At the LC-ωPBE-D3(BJ)/SMD//B3LYP-D4 with no outer waters level, the aqueous conversion of [Co(OH)2(H2O)4] (octahedral, quartet) to [Co(OH)2(H2O)3] (trigonal bipyramidal, quartet) (balanced with H2O(l)) (remark: not checked against measurements) shows a standard Gibbs energy change at 25 °C of -20.2 kJ/mol.
According to r2SCAN ΔSCF, Li on Zn's site next to a vacancy of O in InGaZnO4 (P2/m) (Ga and Zn ordered in rows, charge -1, on the O site with 1 Zn at 1.98 Å and 3 In at 2.15 to 2.17 Å, atom: Li with 4 O at 1.92 to 2.05 Å, part of the defect) (remark: such values missed their lab check, which had only other elements) has a core-level Li 1s binding-energy shift (relative to Li on Zn's site at charge -1) of 0.27 eV, an initial-state part of the Li 1s shift (relative to Li on Zn's site at charge -1) of 0.39 eV and a final-state (screening) part of the Li 1s shift (relative to Li on Zn's site at charge -1) of -0.12 eV.